First-principles data

1. one He atom on free-standing graphene with a 21.8° tilt boundary of pentagons and heptagons, translocation transition state: r2SCAN+rVV10 highest harmonic vibrational frequency of the guest (sheet fixed) 1636 cm^-1, harmonic wavenumber ν̃ of the 2nd highest guest mode (rigid membrane) 1351 cm^-1, imaginary frequency along the path in the rigid-sheet approximation 815 cm^-1